According to HSE06, CGd3 [Immm] has a total magnetic moment per atom of 5.93 μB/atom.